First-principles data

| crystal | space group | functional | DOS at EF with SOC [per eV per atom] |
|---|---|---|---|
| ordered Hf2.5Zr2.5Sn3 | Amm2 | r2SCAN | 0.49 |
| Ag3Ni3O8Te | C2/m | r2SCAN+U | 0.22 |
| SbTe3 | C2/m | r2SCAN+rVV10 | 0.56 |
| BaIrN | P42/mmc | r2SCAN | 0.33 |